Computed values

| formula | functional | remark | electron barrier [eV] | hole barrier [eV] |
|---|---|---|---|---|
| Pb/BP (001) | r2SCAN with HSE06 band edges | this method failed a lab check: a barrier's change between two contacts on one III–V crystal; this method failed a lab check: a barrier's change between two nitrides or other such compounds on Si or Ge | 1.13 | 0.820 |
| cubic Ir (100) contact to tetragonal Sr<sub>3</sub>Ti<sub>2</sub>O<sub>7</sub> (001) | r2SCAN+rVV10 with HSE06 band edges | this method failed a lab check: a barrier's change between two metals on one substrate | 0.462 | 2.99 |
| fcc Pt (111) contact to monoclinic Nb<sub>2</sub>O<sub>5</sub> (100) | r2SCAN+rVV10 with HSE06 band edges | this method failed a lab check: a barrier's change between two metals on one substrate | 0.814 | 3.29 |
| P63/mmc Ta2AlC(0001) on F-43m BAs(110) | r2SCAN+rVV10 with HSE06 band edges | this method failed a lab check: a barrier's change between two metals on one substrate | 1.12 | 0.632 |
| Im-3m Ta(110) on Pnma ThS2(001) | r2SCAN+rVV10 with HSE06 band edges | this method failed a lab check: a barrier's change between two metals on one substrate | -0.285 | 1.93 |
| Fm-3m Ag(100) on P-3m1 SrZn2P2(10-11), fit 2 | r2SCAN+rVV10 with HSE06 band edges | this method failed a lab check: a barrier's change between two metals on one substrate | 0.782 | 0.663 |
| tetragonal CuAl<sub>2</sub> (101) contact to cubic Ge (100) | r2SCAN+rVV10 with HSE06 band edges | this method failed a lab check: a barrier's change between two metals on one substrate | 0.678 | -0.00723 |
| cubic PtSn<sub>2</sub> (111) contact to tetragonal Ag<sub>2</sub>BaGeS<sub>4</sub> (100) | r2SCAN+rVV10 with HSE06 band edges | this method failed a lab check: a barrier's change between two metals on one substrate | 1.03 | 0.596 |
| Ti/InAlP<sub>2</sub> (001) | r2SCAN with HSE06 band edges | this method failed a lab check: a barrier's change between two contacts on one III–V crystal; this method failed a lab check: a barrier's change between two nitrides or other such compounds on Si or Ge | 0.922 | 1.31 |
| fcc Al (111) contact to orthorhombic InOF (100) | r2SCAN+rVV10 with HSE06 band edges | this method failed a lab check: a barrier's change between two metals on one substrate | -0.461 | 3.60 |
| fcc Al (111) contact to cubic SrF<sub>2</sub> (111) | r2SCAN+rVV10 with HSE06 band edges | this method failed a lab check: a barrier's change between two metals on one substrate | 1.98 | 7.09 |
| I4/mmm MoSi2(001) on Cmcm DyCl3(001) | r2SCAN+rVV10 with HSE06 band edges | this method failed a lab check: a barrier's change between two metals on one substrate; 4f levels left out | 0.646 | 4.14 |
| Im-3m Nb(110) on I-42d CuBS2(101) | r2SCAN+rVV10 with HSE06 band edges | this method failed a lab check: a barrier's change between two metals on one substrate | 1.28 | 1.46 |
| marcasite-type NiSb<sub>2</sub> (010) contact to β-BaCu<sub>4</sub>S<sub>3</sub> (010) | r2SCAN+rVV10 with HSE06 band edges | this method failed a lab check: a barrier's change between two metals on one substrate | 0.378 | 0.488 |
| hexagonal C (0001) contact to orthorhombic SrH<sub>2</sub> (001) | r2SCAN+rVV10 with HSE06 band edges | this method failed a lab check: a barrier's change between two metals on one substrate | 3.71 | 0.501 |
| I4/mcm CuAl2(211) on F-43m BN(110) | r2SCAN+rVV10 with HSE06 band edges | this method failed a lab check: a barrier's change between two metals on one substrate | 3.02 | 2.77 |